Crystal; Space group; Case; Method; Result
CsUO3; Pm-3m; -; harmonic phonons (r2SCAN, with PBEsol+U's Born charges); "lowest zone-centre optical mode frequency calculated with r2SCAN (negative if imaginary) 115 cm^-1; ω_max(Γ) (r2SCAN, no LO-TO splitting) 311 cm^-1; ω_min at cell-doubling q-points (r2SCAN, negative if imaginary) -127 cm^-1; r²SCAN minimum phonon frequency (negative if imaginary, otherwise set to 0) -127 cm^-1; r²SCAN maximum phonon frequency ω_max 732 cm^-1; r2SCAN ω_tilt of the octahedra (imaginary shown as negative) 195 cm^-1"
AgS2Sc; P-3m1; element: Ag; r2SCAN+rVV10, harmonic; "lowest zone-centre optical mode frequency calculated with r2SCAN (negative if imaginary) 49 cm^-1; ω_max(Γ) (r2SCAN, no LO-TO splitting) 326 cm^-1; ω_min at cell-doubling q-points (r2SCAN, negative if imaginary) 33 cm^-1; r²SCAN minimum phonon frequency (negative if imaginary, otherwise set to 0) 0 cm^-1; r²SCAN maximum phonon frequency ω_max 383 cm^-1; r2SCAN phonon frequency averaged over all modes 184 cm^-1"